DFT results

orthorhombic CaTiO₃ in Pnma
functional: a calculation of effective masses (r2SCAN on HSE06's structure, without spin-orbit coupling)
magnitude of the exchange splitting of the valence band edge: 0.00 eV

SrLa₃Te₄ in Cmmm
functional: r2SCAN+rVV10
bulk modulus B: 54 GPa

La₄Mg₃In in R-3m
functional: r2SCAN meta-GGA
volume per atom: 31 Å^3/atom

TiTa3B4 in Pmm2
functional: r2SCAN meta-GGA
ΔHf: -0.9 eV/atom